First-principles data

1. bare W(110), (cyclopentadienyl)tris(dimethylamido)hafnium adsorbed on a full inhibitor layer of C6H6 (bound by C6H6 → C6H5* + ½ H2; 2.7 per nm²), less one molecule per cell,, 1.48 nm² cell: r2SCAN+rVV10 shortest adsorbate–surface C–W distance (C of the adsorbate, W of the surface) 2.15 Å, z(Hf, precursor) − z(top heavy atom, undisturbed layer) 1.8 Å, net Bader charge of the adsorbed molecule -1.11 e